First-principles data

r2SCAN+rVV10 run on P4/mmm Ba2Nb5O9(001) on P-3m1 CaZn2P2(0001) finished: shortest interatomic distance across the interface = 2.19 angstrom, interfacial dipole = -0.84 eV